1. cadmium zinc sulfide (CdZnS2) (space group P3m1), under uniaxial strain of +1% in the [0001] direction: GGA-PBEsol mean lateral strain ε_lat -0.310 %
2. rutile germania (space group P4_2/mnm), under uniaxial strain of -0.75% in the [110] direction: GGA-PBE mean lateral strain ε_lat 0.071 %
3. Si2GeSn (space group P3m1), +2.25% uniaxial strain along [11-20]: GGA-PBE mean lateral strain ε_lat -0.426 %
4. scandium tantalum bismuth nitride (Sc2TaBiN4) (space group P-6m2), under uniaxial strain of -1.5% in the [1-100] direction: GGA-PBE mean lateral strain ε_lat 0.388 %
5. GaAlN2 (space group P3m1), +3% uniaxial strain along [0001]: GGA-PBEsol mean lateral strain ε_lat -0.522 %
6. InAlAsSb (space group R3m), under uniaxial strain of -0.5% in the [0001] direction: GGA-PBE mean lateral strain ε_lat 0.105 %
7. NiAs-type titanium monosulfide, under uniaxial strain of +0.5% in the [0001] direction: GGA-PBE mean lateral strain ε_lat -0.164 %
8. molybdenum tungsten nitride (MoWN2) (space group P-3m1), under uniaxial strain of -3.6% in the [0001] direction: GGA-PBE mean lateral strain ε_lat 1.098 %
9. tantalum molybdenum selenide (TaMoSe4) (space group P-6m2), under uniaxial strain of +2.4% in the [1-100] direction: PBE+D3(BJ) mean lateral strain ε_lat -0.441 %
10. boron subphosphide (space group R-3m), under uniaxial strain of -0.5% in the [0001] direction: GGA-PBE mean lateral strain ε_lat 0.065 %
11. Mg4SnSiO8 (space group P3m1), +1.5% uniaxial strain along [0001]: GGA-PBEsol mean lateral strain ε_lat -0.384 %
12. PdCoOS (space group R3m), under uniaxial strain of +1.2% in the [0001] direction: GGA-PBEsol mean lateral strain ε_lat -0.471 %